Calculated properties

r2SCAN+U+rVV10 run on Cs₂KMn₂Br₇ in No. 139 finished: average volume per atom = 33 Å3/atom
r2SCAN run on Y₄Ag₂AuAl in No. 166 finished: N(E_F) including spin-orbit coupling = 0.62 per eV per atom